Computed values

Ga6 S1 Se2 Y6 in C2/m was studied in BEEF-vdW (remark: doubtful: it includes the strain energy of another functional's geometry), where its energy of mixing from Y2Ga2Se and Y2Ga2S in the R-3m structure equals 3.154 meV/atom. Ba1 In2 O4 in Fd-3m was studied in MACE-MPA-0 (machine-learned potential), where its longitudinal speed of sound in a polycrystal equals 4.732 km/s, its transverse speed of sound in a polycrystal equals 2.095 km/s and its elastic Debye temperature equals 274.0 K. Within HSE12s, As1 C2 Hf4 Te1 in P-6m2 is found to have a density of states within about 0.2 eV of the Fermi level of 0.246 states/eV per atom. A neutral Ga-on-Cu antisite in Pt2CuGa in I4/mmm (32-atom cell, from the pure elements) was studied in DFT-r2SCAN, where its defect formation energy equals -0.44 eV. Within DFT-PBEsol, a neutral vacant Sr site in As1 H1 Sr1 in R3m (36-atom host supercell, chemical potentials taken from the elemental phases) is found to have a defect formation energy of 4.86 eV. Within DFT-PBEsol, the (010) surface of Hf2TiCrC4 in C2/m (4.7 Å film) is found to have a mean distance to the nearest neighbour of 2.054 Å, a distance between the film's outermost nuclei of 3.234 Å and a shortest distance between two atoms of 1.875 Å. Cl replacing O (next to 1 Hf and 2 Nb) in Hf1 Nb2 O8 V1 in Cmmm (site fraction 1/16) was studied in DFT-PBEsol, where its density of states within about 0.4 eV of the Fermi level equals 0.331 states/eV per atom, its spin polarisation near the Fermi level equals 81.88 %, its net spin moment of the cell equals 5 μB and its largest spin moment on one atom equals 1.666 μB. Co3ZnC in R-3m was studied in DFT-PBEsol, where its density of states within about 0.4 eV of the Fermi level equals 0.976 states/eV per atom, its spin polarisation near the Fermi level equals -28.31 % and its largest spin moment on one atom equals 0.366 μB.